DFT results

formula  space group  system  method  energy of adsorption E_ad of carbon at the BEEF-vdW level [eV]  adsorption energy ΔE_ads of CH3 calculated with the BEEF-vdW functional [eV]  BEEF-vdW adsorption energy difference E_ads(C) − E_ads(CH3) [eV]
Pd5Se4 (10-2) surface  No. 14  slab: large  BEEF-vdW, on RPBE's structures  3.48  0.57  2.91